{"compound": "solid Ta(acac)(OEt)4", "system": "molecular crystal, sp. gr. P21/c, Z(primitive) = 4", "method": "rev-vdW-DF2", "remark": "this method missed its lab check on differences between like compounds; this functional's sublimation energies depend on the pseudopotentials", "electronic sublimation energy (no vibrational corrections) [kJ mol⁻¹]": 132.2, "Δ_subH at 298 K (approximated by static Δ_subE − 2RT) [kJ mol⁻¹]": 127.2, "static sublimation energy without molecular relaxation [kJ mol⁻¹]": 140.2, "energy of the gas-phase optimised molecule relative to the isolated molecule in its crystal conformation [kJ mol⁻¹]": -8.0}
{"compound": "solid Sn4(C5H2F6O4)2 (C5H2F6O4 has SMILES [O-]C([O-])(CC([O-])([O-])C(F)(F)F)C(F)(F)F)", "system": "molecular crystal, sp. gr. I41/a, Z(primitive) = 2", "method": "r2SCAN+rVV10//rev-vdW-DF2", "remark": "the same calculation in rev-vdW-DF2 missed its lab check on differences between like compounds", "electronic sublimation energy (no vibrational corrections) [kJ mol⁻¹]": 155.9, "Δ_subH at 298 K (approximated by static Δ_subE − 2RT) [kJ mol⁻¹]": 150.9}
{"compound": "sublimation In2(dmap)2(Me)4(s) → In2(dmap)2(Me)4(g)", "system": "molecular crystal, SG P21/c, 4 f.u./primitive cell, disordered structure treated as ordered", "method": "r2SCAN+rVV10//rev-vdW-DF2", "remark": "the same calculation in rev-vdW-DF2 missed its lab check on differences between like compounds", "electronic sublimation energy (no vibrational corrections) [kJ mol⁻¹]": 130.5, "Δ_subH at 298 K (approximated by static Δ_subE − 2RT) [kJ mol⁻¹]": 125.6}
{"compound": "sublimation Zn2(C7H16NO)2(Et)2(s) → Zn2(C7H16NO)2(Et)2(g) (C7H16NO has SMILES CN(C)CCC(C)(C)[O-])", "system": "molecular crystal, sp. gr. P21/c, Z(primitive) = 2", "method": "PBE0-D4//rev-vdW-DF2", "remark": "the same calculation in rev-vdW-DF2 missed its lab check on differences between like compounds", "electronic sublimation energy (no vibrational corrections) [kJ mol⁻¹]": 107.3, "ΔH_sub(298 K) [kJ mol⁻¹]": 103.6, "change in D4 dispersion energy on sublimation (static, gas minus crystal) [kJ mol⁻¹]": 122.7}
{"compound": "solid Ga(C11H22N3Si2)(Me)2 (C11H22N3Si2 has SMILES C[Si](C)(C)[N-]c1cccc(N[Si](C)(C)C)n1)", "system": "P21/c molecular solid, 4 f.u. in each primitive cell, hypothetical packing borrowed from the analogous aluminum compound", "method": "PBE0-D4//rev-vdW-DF2", "remark": "the same calculation in rev-vdW-DF2 missed its lab check on differences between like compounds", "electronic sublimation energy (no vibrational corrections) [kJ mol⁻¹]": 112.7, "Δ_subH at 298 K (approximated by static Δ_subE − 2RT) [kJ mol⁻¹]": 107.8, "change in D4 dispersion energy on sublimation (static, gas minus crystal) [kJ mol⁻¹]": 124.8}
{"compound": "solid Sn(C6H12NS2)2(C4H9)2 (C6H12NS2 has SMILES CCCCN(C)C(=S)[S-], C4H9 has SMILES [CH2-]CCC)", "system": "molecular crystal, sp. gr. C2/c, Z(primitive) = 2", "method": "PBE0-D4//rev-vdW-DF2", "remark": "the same calculation in rev-vdW-DF2 missed its lab check on differences between like compounds", "electronic sublimation energy (no vibrational corrections) [kJ mol⁻¹]": 167.9, "ΔH_sub(298 K) [kJ mol⁻¹]": 165.0, "change in D4 dispersion energy on sublimation (static, gas minus crystal) [kJ mol⁻¹]": 178.7}
{"compound": "the sublimation 1/2 Sn2F4(s) → SnF2(g)", "system": "molecules joined by long bonds, space group C2/c, 4 formula units per primitive cell", "method": "r2SCAN+rVV10//rev-vdW-DF2", "remark": "the same calculation in rev-vdW-DF2 missed its lab check on differences between like compounds", "electronic sublimation energy (no vibrational corrections) [kJ mol⁻¹]": 185.1, "ΔH_sub(298 K) [kJ mol⁻¹]": 181.1}
{"compound": "sublimation Cu3(C5HF6N2)3(s) → Cu3(C5HF6N2)3(g) (C5HF6N2 has SMILES FC(F)(F)c1cc(C(F)(F)F)[n-]n1)", "system": "molecular crystal, sp. gr. P-1, Z(primitive) = 2", "method": "r2SCAN-D4//rev-vdW-DF2", "remark": "the same calculation in rev-vdW-DF2 missed its lab check on differences between like compounds", "electronic sublimation energy (no vibrational corrections) [kJ mol⁻¹]": 166.7, "ΔH_sub(298 K) [kJ mol⁻¹]": 161.8, "change in D4 dispersion energy on sublimation (static, gas minus crystal) [kJ mol⁻¹]": 104.0}
{"compound": "solid Rh(C16H27)(C2H4)2 (C16H27 has SMILES Cc1c(C(C)C)c(C(C)C)[c-](C)c1C(C)C)", "system": "molecular crystal, sp. gr. P21/c, Z(primitive) = 4", "method": "rev-vdW-DF2", "remark": "this method missed its lab check on differences between like compounds; this functional's sublimation energies depend on the pseudopotentials", "electronic sublimation energy (no vibrational corrections) [kJ mol⁻¹]": 115.4, "Δ_subH at 298 K (approximated by static Δ_subE − 2RT) [kJ mol⁻¹]": 110.4, "static sublimation energy without molecular relaxation [kJ mol⁻¹]": 120.9, "energy of the gas-phase optimised molecule relative to the isolated molecule in its crystal conformation [kJ mol⁻¹]": -5.5}
{"compound": "solid Ru(acac)3", "system": "molecular crystal, space group P21/c, 4 formula units per primitive cell, an ordered model of a disordered crystal", "method": "rev-vdW-DF2", "remark": "this method missed its lab check on differences between like compounds; this functional's sublimation energies depend on the pseudopotentials", "electronic sublimation energy (no vibrational corrections) [kJ mol⁻¹]": 145.8, "ΔH_sub(298 K) [kJ mol⁻¹]": 140.4, "static sublimation energy without molecular relaxation [kJ mol⁻¹]": 154.0, "energy of the gas-phase optimised molecule relative to the isolated molecule in its crystal conformation [kJ mol⁻¹]": -8.1}
{"compound": "solid Hf(C12H26N2O2)(OiPr)2 (C12H26N2O2 has SMILES CN(CCN(C)CC(C)(C)[O-])CC(C)(C)[O-])", "system": "P-1 molecular solid, 2 f.u. in each primitive cell, hypothetical packing borrowed from the analogous titanium compound", "method": "r2SCAN+rVV10//rev-vdW-DF2", "remark": "the same calculation in rev-vdW-DF2 missed its lab check on differences between like compounds", "electronic sublimation energy (no vibrational corrections) [kJ mol⁻¹]": 130.0, "Δ_subH at 298 K (approximated by static Δ_subE − 2RT) [kJ mol⁻¹]": 125.0}
{"compound": "solid Ga2(NEt2)2(tBu)Cl3", "system": "molecular crystal, sp. gr. P21/c, Z(primitive) = 4", "method": "rev-vdW-DF2", "remark": "this method missed its lab check on differences between like compounds; this functional's sublimation energies depend on the pseudopotentials", "electronic sublimation energy (no vibrational corrections) [kJ mol⁻¹]": 129.7, "Δ_subH at 298 K (approximated by static Δ_subE − 2RT) [kJ mol⁻¹]": 124.8, "static sublimation energy without molecular relaxation [kJ mol⁻¹]": 133.2, "energy of the gas-phase optimised molecule relative to the isolated molecule in its crystal conformation [kJ mol⁻¹]": -3.5}